Calculated properties

* the gas-phase ion-pair formation e⁻ + W(tBu)F5 → WF5⁻ + tBu⁺ + e⁻: r2SCAN-D4//ωB97X-D3(BJ) (remark: not checked against measurements) thermodynamic energy threshold E_thr at 0 K 6.49 eV
* the gas-phase dissociative ionization e⁻ + SnMe3(OPh) → SnMe2(OPh) + CH3⁺ + 2 e⁻: r2SCAN-D4//ωB97X-D3(BJ) (remark: not checked against measurements) thermodynamic energy threshold E_thr at 0 K 12.78 eV
* the gas-phase ion-pair formation e⁻ + Fe(O2CH) → Fe⁺ + O2CH⁻ + e⁻: r2SCAN-D4//ωB97X-D3(BJ) (remark: not checked against measurements; a ground state's spin is unsure) thermodynamic energy threshold E_thr at 0 K 8.35 eV
* F⁻ + ZnI⁺ ion-pair channel of gas-phase ZnFI under electron impact: ωB97M-V//ωB97X-D3(BJ) (remark: not checked against measurements) thermodynamic energy threshold E_thr at 0 K 10.04 eV
* gas-phase dissociative ionization e⁻ + GeMe3(SiH3) → GeMe2(SiH3) + CH3⁺ + 2 e⁻: B2GP-PLYP-D3(BJ)//ωB97X-D3(BJ) (remark: not checked against measurements) thermodynamic energy threshold E_thr at 0 K 13.02 eV
* the gas-phase dissociative ionization e⁻ + GaMe2(StBu) → GaMe2 + StBu⁺ (rearranged) + 2 e⁻: ωB97M-V//ωB97X-D3(BJ) (remark: not checked against measurements) thermodynamic energy threshold E_thr at 0 K 9.91 eV
* the gas-phase ion-pair formation e⁻ + InEt2(hmds) → InEt2⁺ + hmds⁻ + e⁻, hmds: bis(trimethylsilyl)amido: PBE0-D3(BJ)//ωB97X-D3(BJ) (remark: not checked against measurements) thermodynamic energy threshold E_thr at 0 K 6.72 eV
* dissociative electron attachment to gas-phase TaH2Cl2 yielding Cl⁻ and TaH2Cl: CCSD(T)//ωB97X-D3(BJ) (remark: not checked against measurements) thermodynamic energy threshold E_thr at 0 K 1.49 eV
* the gas-phase dissociative electron attachment e⁻ + Ni(EtCp)F → Ni(EtCp) + F⁻: r2SCAN-D4//ωB97X-D3(BJ) (remark: not checked against measurements) thermodynamic energy threshold E_thr at 0 K 2.31 eV
* gas-phase dissociative electron attachment e⁻ + BiMe2 → BiMe + CH3⁻: B2GP-PLYP-D3(BJ)//ωB97X-D3(BJ) (remark: not checked against measurements) thermodynamic energy threshold E_thr at 0 K 1.78 eV
* gas-phase ion-pair formation e⁻ + BMe3(NMe3) → BMe2(NMe3)⁺ + CH3⁻ + e⁻: B2GP-PLYP-D3(BJ)//ωB97X-D3(BJ) (remark: not checked against measurements) thermodynamic energy threshold E_thr at 0 K 8.13 eV
* the gas-phase ion-pair formation e⁻ + WH2Cl → WHCl⁺ + H⁻ + e⁻: r2SCAN-D4//ωB97X-D3(BJ) (remark: not checked against measurements) thermodynamic energy threshold E_thr at 0 K 10.46 eV